Within r2SCAN+rVV10, a C atom (in C4H13N2Si; bonded to 3 H and N; C-N 1.49 Å; one of 2 alike) of reacted SiH(NMe2)3 (split into C4H13N2Si (on Ga and N) and C2H6N (on Ga)) on bare GaN(10-10) (coverage 1.01 per nm²) (remark: other products may be lower) is found to have an interatomic distance between bonded C and H atoms of 1.09 Å and a perpendicular height above the outermost heavy atom of the adsorbate-free substrate of 2.7 Å.
Within r2SCAN meta-GGA, Cl substituting for Si at the (101) twin boundary in C54 TiSi$_2$ (solute density 2.49 per nm², axis labels chosen so that a < b < c) (remark: the solute's site lies off the boundary plane) is found to have a closest Cl-Ti approach of 2.48 Å, a closest Cl-Si approach of 2.57 Å, a Bader charge of the Cl solute of -0.85 e and a Δδ$_n$ (normal expansion, relative to clean GB) of 0.15 Å.
An O atom (bonded to C; one of 7 alike) of intact adsorbed Co2(CO)8 on Si-terminated bare CoSi$_2$(111) surface (outermost trilayer Si-Co-Si) (surface coverage 0.91 nm⁻²) was studied in PBEsol ΔSCF on r2SCAN+rVV10 geometries (remark: its lab check passed, but had no case like this; at best metastable, as a reacted form is lower; a charge-transfer final state, so the main line may lie higher), where its O 1s binding energy (referenced to the Fermi level, calibrated to one measured line) equals 533.17 eV.
Within ωB97M-V/SMD//B3LYP-D4, the aqueous reaction CH3C(O)OOH + SiF3(SiF3) → CH3COOH + SiF3(OSiF3) (undissociated molecules at 1 mol/L in pure water, no explicit solvent) (remark: checked against only a few measurements) is found to have a ΔG$_{rxn}$ at 25 °C of -585.9 kJ/mol and an electronic energy of reaction of -593.3 kJ/mol.
Within rev-vdW-DF2, the band of the antisymmetric C-H stretch of CH2 bonded to C and Mo (one mode per cell) at the reacting site after the step O-MoCl4* + BEt3 → O-MoEtCl3* + BEt2Cl (earlier: MoCl5 binds at O-H and loses Cl as HCl) on alpha-cristobalite SiO$_2$ (101) surface carrying 4.9 × 10¹⁴ single silanols/cm² (supercell cross-section 1.6 nm²) (remark: not checked against measurements; the product may have lower forms) is found to have a surface-normal component of the infrared intensity per cell of 0.0 km/mol.
F interstitial at the 1/2⟨111⟩ 71° mixed dislocation in cubic tantalum (space group Im-3m) (Burgers vector b = 1/2⟨111⟩, ξ = ⟨111⟩, glide on (110), linear defect density of 1 per 8.5 Å) was studied in DFT (PBEsol), where its d$_{NN}$(F) in the bulk equals 2.05 Å and its Löwdin charge of F in the bulk equals -0.28 e.
The tin–chromium complex (Sn$_{Si}$–Cr$_{i}$) in diamond cubic silicon (charge +1, spin 5/2, about C2v symmetry, nucleus: Sn with 4 Si at 2.52 to 2.61 Å and 1 Cr at 2.84 Å, part of the defect, 2.84 Å from the atom with the most spin) was studied in r2SCAN on HSE06 geometries, where its site spin magnetisation (Voronoi-cell integration) equals 0.054 electrons.
The reaction 1/2 F2(g) → F(surface) on initially bare Rh(100), after adsorbing 3.5 F per nm² (1.15 nm² cell) was studied in RPBE//r2SCAN+rVV10 (remark: r2SCAN+rVV10 missed its lab check), where its mean ΔE$_{rxn}$ from zero up to this coverage equals -2.46 eV and its mean differential reaction energy over the coverage step from 0.9 per nm² to this coverage equals -2.45 eV.
Within r2SCAN on HSE06 geometries, a sulfur atom occupying a carbon lattice site (SC) in 4H-silicon carbide (4H polytype, charge +1, spin 1/2, on the hexagonal site of C, about Cs symmetry, nucleus: Si with 4 C at 1.88 to 1.90 Å, 2.72 Å from the atom with the most spin) (remark: the isotropic part lacks core polarization) is found to have an isotropic ²⁹Si hyperfine parameter A$_{iso}$ of 5.47 MHz and an A$_{dip}$(²⁹Si) (A∥ = A$_{iso}$ + 2A_dip) of -2.06 MHz.
Within DFT (PBEsol), randomly placed interstitial O atoms in Mo3Si (space group Pm-3n) (12.0 per 100 lattice sites) (remark: the interstitials may not be on their most stable site) is found to have a root-mean-square displacement of atoms from their ideal lattice positions of 0.22 Å, a greatest principal strain in any simulation cell with respect to the perfect crystal of equal volume, uncertain by ≤2 points of 1.4 %, a mean number of silicon neighbours around an interstitial of 1 and a mean number of molybdenum neighbours around an interstitial of 3.5.
Within r2SCAN-D4/SMD//B3LYP-D4 with no outer waters, the aqueous equilibrium [Ce(C$_3$H$_2$O$_4$)$_2$(H$_2$O)$_4$]⁻ + C$_3$H$_2$O$_4$²⁻ ⇌ [Ce(C$_3$H$_2$O$_4$)$_3$(H$_2$O)$_2$]³⁻ + 2 H$_2$O (ligand, in any protonation state: malonate) (remark: the same calculation in ωB97M-V/SMD missed its lab check; the method's mean absolute error on like measurements is 10.1 log units; Ce's f orbital was held fixed, which can move it by several kJ/mol) is found to have a log K for binding at 25 °C of 6.1.
Within r2SCAN meta-GGA, Co substituting for Si at the (211) twin boundary in C11b MoSi2 (one solute atom per 0.85 nm²) (remark: not checked against measurements; the solute relaxes over 1 Å off that site) is found to have a segregation energy at the most stable site, relative to a substitutional site in bulk MoSi$_2$ (negative = favorable segregation) of -2.00 eV.